Formula; Symmetry; Method; Formation energy [eV per atom]
ordered Pb2PI0.5Br0.5; P2/m; PET-MAD-S 1.6 (machine-learned potential); -0.46
Hf2Nb2Al3; P6/mmm; mBEEF; -0.26